Q: What does r2SCAN+rVV10 give for CaHgSn in P63mc?
A: The magnetic moment per atom is 0.00 μB per atom.

Q: What does vdW-DF-cx give for Bi2Ge2Se5 in P-3m1?
A: The magnetic moment per atom is 0.00 μB per atom.

Task: estimate the DFT (r2SCAN) result for Na2Zn2Si2O7 in C2221.
Answer: magnetic moment per atom 0.00 μB per atom

Q: What does DFT (r2SCAN) give for Hf4BN3 in Pm-3m?
A: The magnetic moment per atom is 0.00 μB per atom.

Task: estimate the DFT (r2SCAN) result for BaSiTeO6 in P312.
Answer: magnetic moment per atom 0.00 μB per atom

Task: estimate the DFT (r2SCAN) result for NdErFe17 in R3m (remark: 4f moments left out).
Answer: magnetic moment per atom 2.27 μB per atom

Q: What does DFT (r2SCAN) give for Cd2ZnO3 in Imm2?
A: The magnetic moment per atom is 0.00 μB per atom.

Task: estimate the DFT (r2SCAN) result for NaPbF3 in R3c.
Answer: magnetic moment per atom 0.00 μB per atom

Q: What does DFT (r2SCAN) give for ZrNb2C2 in C2/c?
A: The magnetic moment per atom is 0.00 μB per atom.

Task: estimate the DFT (r2SCAN) result for Mg2Cd3TeS4 in Cmc21.
Answer: magnetic moment per atom 0.00 μB per atom

Q: What does DFT (r2SCAN) give for Sr3Ni2H9 in I4/mmm?
A: The magnetic moment per atom is 0.00 μB per atom.

Task: estimate the DFT (r2SCAN) result for ordered Cd0.2Zn0.8S in P3m1.
Answer: magnetic moment per atom 0.00 μB per atom